Computed values

FeNb2 (I4/mmm) by GGA-PBEsol → longitudinal sound velocity v_l (polycrystalline) 5.417 km s⁻¹, transverse sound velocity v_t of the polycrystalline aggregate 2.226 km s⁻¹, Θ_D (elastic) 302.5 K
Sc6Zr3SO2 (C2/m) by GGA-PBEsol → longitudinal sound velocity v_l (polycrystalline) 5.435 km s⁻¹, transverse sound velocity v_t of the polycrystalline aggregate 2.722 km s⁻¹, Θ_D (elastic) 344.6 K
Rh3Fe5 (Im-3m) by LDA → longitudinal sound velocity v_l (polycrystalline) 5.930 km s⁻¹, transverse sound velocity v_t of the polycrystalline aggregate 3.068 km s⁻¹, Θ_D (elastic) 444.1 K
Co5Fe3 (I4/mmm) by GGA-PBEsol → longitudinal sound velocity v_l (polycrystalline) 5.932 km s⁻¹, transverse sound velocity v_t of the polycrystalline aggregate 2.999 km s⁻¹, Θ_D (elastic) 453.7 K